{"formula": "CdZn2Se3", "sg": "P3m1", "xc": "GW (G0W0@r2SCAN)", "computed minimum direct energy gap [eV]": 1.959}
{"formula": "Ta4WRu", "sg": "P4/mmm", "xc": "PBEsol+DMFT", "computed band gap [eV]": 0.00}
{"formula": "Mg4AuCu", "sg": "I422", "xc": "PET-MAD-S 1.6 (machine-learned potential)", "cell volume per atom [A^3/atom]": 19.0}
{"formula": "HfTaAl2", "sg": "P4/mmm", "xc": "PBEsol", "E_form [eV/atom]": -0.28}
{"formula": "ordered ZrTa0.5Nb0.5Ge", "sg": "P-4m2", "xc": "r2SCAN", "ρ0 × λ (∥ c) [10⁻¹⁶ Ω m²]": 30.72}
{"formula": "MgCd5S4Te2", "sg": "P1", "xc": "PET-MAD-S 1.6 (machine-learned potential)", "E_form [eV/atom]": -0.85}
{"formula": "GaAsS4", "sg": "I-4", "xc": "PBE0", "computed minimum direct energy gap [eV]": 4.035}
{"formula": "KInO2", "sg": "P-3m1", "xc": "SCAN0", "computed band gap [eV]": 4.78}
{"formula": "Al2B", "sg": "R-3m", "xc": "PBEsol", "bulk resistivity at room temperature [micro-ohm cm]": 5.7}
{"formula": "PtPdPb", "sg": "C2/m", "xc": "HSE06", "bulk modulus K [GPa]": 128}
{"formula": "Zr2MoMg", "sg": "P4/mmm", "xc": "SCAN", "density of states within about 0.2 eV of the Fermi energy [states/eV per atom]": 0.890, "⟨vF⟩ [10⁵ m/s]": 3.376}
{"formula": "Cs2CaCd2Te4", "sg": "C2/m", "xc": "evGW0@r2SCAN", "computed minimum direct energy gap [eV]": 2.842}